DFT results

The reaction Zn-O + HCl → Zn-Cl + H-O of one molecule with one Zn-O bond in amorphous Zn2SiO4 (at one 2 Å bond picked as typical, with the attacked Zn bonded to 5 O, and the leaving O to 4 Zn at angles of 87°, 119° and 126° to the bond) was studied in r²SCAN+rVV10 (remark: this method missed its lab check on reaction energies; a learned potential made the glass; other bonds change too; the search is unsure in glasses with a metal; the molecule falls apart with no barrier; includes a lasting rearrangement of the glass), where its reaction energy relative to the gas-phase molecule and the pristine glass (negative = exothermic) equals 0.31 eV.
the reaction cyclo[CH2CH2CH2CHCHCH]* → chd* + H* on Si/Ti-terminated Ti5Si3(0001) (chd: 1,3-cyclohexadiene) was studied in rev-vdW-DF2 (remark: not checked against measurements; the program warned about an electronic state), where its reaction energy relative to isolated adsorbed species, without coadsorbate interactions equals -1.15 eV.
Within optB88-vdW//rev-vdW-DF2, NH3(a) + O(a) → NH2(a) + OH(a) on NiAl(100) (Al-terminated) (remark: not checked against measurements) is found to have a reaction energy relative to isolated adsorbed species, without coadsorbate interactions of -0.52 eV.
The reaction La-O + HCl → La-Cl + H-O of one molecule with one La-O bond in La2Si2O7 glass (for one 2.46 Å La–O linkage taken as typical, its attacked La having 6 bonds to O and its outgoing O having 1 to Si and 2 to La, at 120° and 132° to the linkage) was studied in r²SCAN on r²SCAN+rVV10 geometries (remark: the same calculation in r2SCAN+rVV10 missed its lab check on reaction energies; a learned potential made the glass; other bonds change too; the search is unsure in glasses with a metal; the molecule falls apart with no barrier), where its reaction energy relative to the gas-phase molecule and the pristine glass (negative = exothermic) equals 0.24 eV.
the reaction AlCpI2* → AlCpI* + I* on Al/Cu-terminated η2-CuAl(001) (axes b < c < a) was studied in r²SCAN+rVV10//rev-vdW-DF2 (remark: this method puts whole depositions too far uphill; an adsorbate's ring lies on the surface, and has nearly left its metal; an adsorbate has partly split), where its reaction energy relative to isolated adsorbed species, without coadsorbate interactions equals 0.35 eV.
the reaction SiH3CH3* → SiH2CH3* + H* on Si-terminated TaSi2(10-12) precovered with 6.5 I per nm² (1.53 nm² cell) was studied in r²SCAN+rVV10//rev-vdW-DF2 (remark: not checked against measurements; the surface itself rearranges; an adsorbed state may be short-lived; the search may have missed a lower arrangement of the layer), where its reaction energy relative to isolated adsorbed species, without coadsorbate interactions equals 0.60 eV.
Within RPBE//r²SCAN+rVV10, the reaction O-Y(MeCp)2* + O3 → O-Y(MeCp)(MeCpO3)* (oxidant's insertion; following O-H* + Y(MeCp)3 → O-Y(MeCp)2* + MeCpH; the grafted Y is bonded to one O and one OH of the surface) on α-cristobalite SiO2(101) with 4.9 single silanols per nm² (1.63 nm² cell) (remark: not checked against measurements) is found to have a reaction energy from separated reactants to product of -0.37 eV.
the step SiI3CH3* → CH3* + SiI3* on the (131) surface of C54-TiSi2 (a < b < c) with Si/Ti termination was studied in r²SCAN+rVV10//rev-vdW-DF2 (remark: not checked against measurements; an adsorbate has partly split), where its reaction energy relative to isolated adsorbed species, without coadsorbate interactions equals -0.11 eV.
Within r²SCAN+rVV10//rev-vdW-DF2, adsorbed AlH(CH3) → adsorbed Al(CH3) + adsorbed H on θ-CuAl2(101) with Al/Cu termination (remark: this method puts whole depositions too far uphill) is found to have a reaction energy relative to isolated adsorbed species, without coadsorbate interactions of -0.33 eV.
Within r²SCAN+rVV10, the reaction Sb(CH3)3(g) → Sb(CH3)2* + CH3* (dissociative adsorption) at two atoms of one trimer (bare As and bare As) on clean InAs(111)B-2×2 (1.92 nm² cell) (remark: not checked against measurements; other bonds change too) is found to have a reaction energy from separated reactants to product of 0.10 eV.
Within optB88-vdW//rev-vdW-DF2, the reaction Ni(tmeda)Cl2* + O* → Ni(CH3N(CH3)CH2CHN(CH3)CH3)Cl2* + OH* on Ni(111) (tmeda: tetramethylethylenediamine) (remark: this method puts whole depositions too far uphill) is found to have a reaction energy relative to isolated adsorbed species, without coadsorbate interactions of -0.47 eV.
CH4(ads) → CH3(ads) + H(ads) on Mo(321) with a preadsorbed CH3 density of 7.2 nm⁻² (simulation cell of 1.11 nm² in the surface plane) was studied in RPBE//rev-vdW-DF2 (remark: not checked against measurements; the search may have missed a lower arrangement of the layer), where its reaction energy relative to isolated adsorbed species, without coadsorbate interactions equals 0.22 eV.